- Sn<sub>5</sub>SSe<sub>3</sub>Te in R3m, #160: PET-OMat-S (machine-learned potential) (remark: without LO-TO splitting) highest-frequency Γ mode without LO–TO splitting 199 cm⁻¹
- Ru<sub>3</sub>Ta<sub>3</sub>GeSi<sub>2</sub> in P-62m, #189: SevenNet-0 (machine-learned potential) (remark: without LO-TO splitting) highest-frequency Γ mode without LO–TO splitting 364 cm⁻¹
- C<sub>8</sub>H<sub>7</sub>Cl<sub>4</sub>N<sub>2</sub>O<sub>2</sub> in P2<sub>1</sub>/m, #11, under 1.5 GPa: rVV10 (remark: without LO-TO splitting) highest-frequency Γ mode without LO–TO splitting 3411 cm⁻¹
- AlCuAg<sub>2</sub> in P4/mmm, #123: DFT-HSE06 (remark: doubtful: it relaxed to a cell whose proportions differ from the given one's by over 8%; without LO-TO splitting) highest-frequency Γ mode without LO–TO splitting 239 cm⁻¹
- Al<sub>2</sub>SiSe in R-3m, #166: DFT-PBEsol (remark: without LO-TO splitting) highest-frequency Γ mode without LO–TO splitting 311 cm⁻¹
- Ge<sub>4</sub>SeTe<sub>3</sub> in Pm, #6: DFT-PBEsol (remark: without LO-TO splitting) highest-frequency Γ mode without LO–TO splitting 167 cm⁻¹
- C<sub>8</sub>H<sub>2</sub>F<sub>4</sub>O<sub>4</sub> in C2/m, #12: SevenNet-0+D3(BJ) (machine-learned potential) (remark: doubtful: it relaxed to a cell whose proportions differ from the given one's by over 8%; without LO-TO splitting) highest-frequency Γ mode without LO–TO splitting 2431 cm⁻¹
- Mg4La4CdHg3In4 in P-43m: DFT-PBEsol (remark: without LO-TO splitting) highest-frequency Γ mode without LO–TO splitting 180 cm⁻¹